Computed values

clean ruthenium (0001) surface, reaction C2H5O* → C2H5* + O* at a full inhibitor layer of ethanol (bound by EtOH → C2H5O* + ½ H2; 5.7 per nm²), 1.57 nm² supercell; transition-state theory on rev-vdW-DF2//r2SCAN+rVV10 (remark: r2SCAN+rVV10 missed its lab check on layers' densities and losses; the loss may only thin the layer; the product can fall back, so it assumes a further step that takes 1 s; the products may lie far above their lowest places; the reference surface relaxed to a lower form; with estimated vibrations); log10 of the net rate per site in s⁻¹ at 150 °C, ignoring competing reactions: -3.2; log10 of the net rate per site in s⁻¹ at 250 °C, ignoring competing reactions: -2.5; log10 of the net rate per site in s⁻¹ at 350 °C, ignoring competing reactions: -2.2; log10 of the net rate per site in s⁻¹ at 450 °C, ignoring competing reactions: -2.0
amorphous HfO$_{2}$ surface bearing 6.7 OH groups per nm², reaction Hf(NMe2)4 → HfC8H24N4(H)* (in which the surface's O-H bond parts, with what it took from the surface in brackets; Hf(NMe2)4 = tetrakis(dimethylamido)hafnium) at a full inhibitor layer of chlorotrimethylsilane (bound by SiMe3Cl + H* → SiC3H9* + HCl; 2.5 per nm²), less one molecule per cell,, 1.19 nm² surface unit cell, gas-phase pressure of 10 Pa; transition-state theory on rev-vdW-DF2//r2SCAN+rVV10 (remark: not checked against measurements; a product has no bond to the surface, and might desorb; one patch of a glass that a learned potential made; the product can fall back, so it assumes a further step that takes 1 s; with estimated vibrations); log10 of the net rate per site in s⁻¹ at 150 °C, ignoring competing reactions: -13.1; log10 of the net rate per site in s⁻¹ at 250 °C, ignoring competing reactions: -14.6; log10 of the net rate per site in s⁻¹ at 350 °C, ignoring competing reactions: -15.6
amorphous Al$_{2}$O$_{3}$ surface bearing 7.2 OH groups per nm², reaction O-H* + MoOF4 → O-MoOF3* + HF at a full inhibitor layer of aniline (bound by aniline + OH* → C6H6N* + H2O; 4.5 per nm²), less one molecule per cell,, 1.11 nm² surface unit cell, gas-phase pressure of 10 Pa; transition-state theory on r2SCAN+rVV10 (remark: not checked against measurements; a higher saddle may lie on the way; one patch of a glass that a learned potential made; other bonds change too; the slab has a lower form; with estimated vibrations); log10 of the net rate per site in s⁻¹ at 250 °C, ignoring competing reactions: -3.3; log10 of the net rate per site in s⁻¹ at 400 °C, ignoring competing reactions: -2.8; log10 of the net rate per site in s⁻¹ at 550 °C, ignoring competing reactions: -2.4
methylated amorphous SiO$_{2}$ with 2.8 Si-CH$_{3}$/nm² and 1.4 OH/nm² (model of SiOCH), reaction O-H* + Ru(acac)3 → O-Ru(acac)2* + Hacac (Ru(acac)3 = tris(acetylacetonato)ruthenium) at a full inhibitor layer of acetic acid (bound by AcOH + OH* → C2H3O2* + H2O; 0.7 per nm²), 1.45 nm² surface unit cell, gas-phase pressure of 10 Pa; transition-state theory on r2SCAN+rVV10 (remark: not checked against measurements; crowded by its periodic images; one patch of a glass that a learned potential made; the slab may have a lower form; with estimated vibrations); log10 of the net rate per site in s⁻¹ at 150 °C, ignoring competing reactions: -21.6; log10 of the net rate per site in s⁻¹ at 250 °C, ignoring competing reactions: -18.5; log10 of the net rate per site in s⁻¹ at 350 °C, ignoring competing reactions: -16.3
clean tungsten (110) surface, reaction Mo(PhEt)2 → C16H19Mo* + H* (by C-H scission; Mo(PhEt)2 = bis(ethylbenzene)molybdenum) at a full inhibitor layer of trimethoxy(propyl)silane (bound by Si(nPr)(OMe)3 → SiC5H13O2* + CH2O* + ½ H2; 2.0 per nm²), 1.48 nm² surface unit cell, gas-phase pressure of 10 Pa; transition-state theory on r2SCAN+rVV10 (remark: not checked against measurements; assumes that the H is carried off; the inhibitors move aside, over an unknown barrier; with estimated vibrations); log10 of the net rate per site in s⁻¹ at 150 °C, ignoring competing reactions: -16.4; log10 of the net rate per site in s⁻¹ at 250 °C, ignoring competing reactions: -13.9; log10 of the net rate per site in s⁻¹ at 350 °C, ignoring competing reactions: -12.1
amorphous Si$_{3}$N$_{4}$ with surface densities of 4.3 NH$_{2}$ and 4.3 NH per nm², reaction N-H* + Ru(EtCp)2 → N-Ru(EtCp)* + EtCpH (Ru(EtCp)2 = bis(ethylcyclopentadienyl)ruthenium) at a full inhibitor layer of CF3COOH (bound by CF3COOH + NH2* → C2O2F3* + NH3; 3.4 per nm²), 1.16 nm² surface unit cell, gas-phase pressure of 10 Pa; transition-state theory on optB88-vdW//r2SCAN+rVV10 (remark: not checked against measurements; its edge-sharing tetrahedra may be unusually reactive; one patch of a glass that a learned potential made; the slab has a lower form; with estimated vibrations); log10 of the net rate per site in s⁻¹ at 150 °C, ignoring competing reactions: -36.2; log10 of the net rate per site in s⁻¹ at 250 °C, ignoring competing reactions: -29.6; log10 of the net rate per site in s⁻¹ at 350 °C, ignoring competing reactions: -25.0